Calculated properties

SiTi [Pnma], Brᵢ, alternative low-energy site, Br kicks out a host Si atom and occupies its site, coordinated by 5 Ti and 2 Si, 0.59 Å from the nearest ideal Si position, with host Si displaced off-lattice
functional: DFT (r2SCAN)
closest Br-Ti contact: 2.33 Å
closest Br-Si contact: 2.90 Å